Computed values

formula; space group; case; method; remark; result; lab value
ScZrCo2Si2; No. 31; -; r2SCAN; -; mean energy for a set of vacant lattice sites 2.54 eV; -
LiCa2YSeS3; No. 62; -; r2SCAN; -; calculated minimum vertical gap between the valence and conduction bands 2.47 eV; -
CaLaGe3 (011) surface; No. 70; -; r2SCAN; -; ionization potential 3.56 eV; -
CuCdBeAlTe4; No. 82; H_{i}; the study of a defect in HSE06 (with r²SCAN+rVV10's lattice and size correction); -; "depth of the defect donor level from the conduction band edge (HSE06 hybrid functional) 1.71 eV; HSE06 acceptor ionisation energy of the defect, measured from the top of the valence band 0.83 eV; deepest defect transition level measured from the nearer of the VBM and CBM (HSE06) 0.83 eV; HSE06 ΔE_form(H_i, q = +1) at the top of the valence band with the chemical potential taken from H2 gas 1.22 eV"; -
RaBiO2(BO3); No. 190; -; r2SCAN; -; E_form -2.02 eV atom⁻¹; -
Mg3Si2B14; No. 6; -; HSE06; -; calculated minimum vertical gap between the valence and conduction bands 0.95 eV; -
Hg2Cd2TeSe3; No. 5; -; r²SCAN+rVV10; -; "density ρ 6.83 g/cc; E_hull (compound itself excluded from the hull) 35 meV atom⁻¹; cohesive energy E_c 2.28 eV atom⁻¹"; -
PrPtGa2 (021) surface; No. 63; -; r2SCAN; -; specific surface energy 1.25 J/m²; -
K3BaSrBi3S8; No. 166; -; r²SCAN+rVV10; -; net magnetic moment μ 0.00 Bohr magnetons per atom; -
pyrite-type MgTe2; Pa-3; -; G0W0 with spin-orbit coupling; -; calculated E_gap 2.08 eV; -
Ag2Hg4Cd2In2TeS9; No. 5; -; r²SCAN+rVV10; -; net magnetic moment μ 0.00 Bohr magnetons per atom; -
Gd2LuMg2Si3O11N; No. 82; -; r2SCAN; -; E_form -3.19 eV atom⁻¹; -
RbNaLiTlF6; No. 14; -; derived from HSE06, and from the study of self-trapping (r²SCAN, with the carrier's self-interaction removed), with any spin-orbit correction; -; calculated electron polaron level relative to the valence band maximum, with any spin-orbit correction to E_g 2.11 eV; -
HfTe4; No. 11; -; r²SCAN+D4; -; compression modulus 21 GPa; -
V2In2C; P-3m1; -; r2SCAN; -; volume 15.7 Å3/atom; -
Hf5Tl2B8; P-6m2; -; r2SCAN; -; E_form -0.82 eV atom⁻¹; -
antiperovskite Ni3InN (310) surface; -; spin-restricted; r²SCAN+rVV10; -; specific surface energy 1.73 J/m²; -
Ti6MnCu4Cd2 (001) surface; No. 139; slab: large; r2SCAN; -; hydrogen adsorption energy calculated with the r²SCAN functional 0.44 eV; -
V2RuPd; No. 129; -; r²SCAN, from the elastic constants; -; "v_L (polycrystal) 5.79 km s⁻¹; polycrystalline shear wave velocity v_s 2.93 km s⁻¹; Debye characteristic temperature from elastic data 404 K"; -
YFeNiSi2; No. 119; -; r2SCAN; -; volume 15.1 Å3/atom; -
polar orthorhombic ZrO2 (100) surface; -; -; r2SCAN; perhaps lowered by a distortion; specific surface energy 1.45 J/m²; ZrO2 (amorphous): mean surface energy = 0.7 J/m² (surface enthalpy, derived from calorimetric data)
Y6Ni16SnGe6; Fm-3m; -; r2SCAN; -; volume 14.8 Å3/atom; -
BaCa7Cu8N8; No. 119; -; r2SCAN; -; compression modulus 98 GPa; -
AgIn8GaAl6O24; No. 187; -; r²SCANh; -; "calculated energy gap including spin-orbit interaction 1.65 eV; density ρ 6.15 g/cc; E_hull (compound itself excluded from the hull) 60 meV atom⁻¹"; -
Li2PbW2TeO12; P2/c; -; r²SCAN+U; -; "shear modulus 53 GPa; tensile modulus 136 GPa"; -
SiS2; No. 137; -; r²SCAN+rVV10; -; compression modulus 37 GPa; -
ZrPt5Al (171) surface; No. 65; -; r2SCAN; -; electron work function 5.04 eV; -
Tl2Ge7S8; No. 14; -; vdW-DF3-opt2; -; net magnetic moment μ 0.00 Bohr magnetons per atom; -
PtTe; No. 129; -; r²SCAN+rVV10; -; "E_hull (compound itself excluded from the hull) 235 meV atom⁻¹; DOS(E_F) 0.56 per eV per atom"; -
Mg31Zn8RuO40; No. 83; -; r2SCAN; -; E_form -2.62 eV atom⁻¹; -
Mg7Cu8CdP8; No. 6; -; the study of doping limits (r²SCAN, against HSE06's band edges); -; "p-type dopability limit above the valence band edge -0.78 eV; n-type doping limit below the conduction band minimum 0.10 eV"; -
YPtAlO5; Pbam; -; r2SCAN; -; "density ρ 7.24 g/cc; E_hull (compound itself excluded from the hull) 74 meV atom⁻¹; cohesive energy E_c 5.95 eV atom⁻¹"; -